Computed values

| Formula | Space group | Functional | Formation energy [eV atom⁻¹] |
|---|---|---|---|
| Co1 Ir2 P3 Rh3 | Pmmm | r²SCAN | -0.64 |